DFT results

| crystal | space group | functional | remark | formation enthalpy [eV per atom] |
|---|---|---|---|---|
| Cd2 Cs2 Sn1 Te4 | C2/m | DFT-HSE06 | - | -0.77 |
| Au1 Cu3 Li1 Zr1 | R3m | DFT-PBEsol | - | -0.19 |
| Co1 Mo3 | Pm3̄n | DFT (LDA) | doubtful: it includes the strain energy of another functional's geometry | 0.07 |
| WRu3Si2 | P4/mmm | PET-OMat-S (machine-learned potential) | - | -0.44 |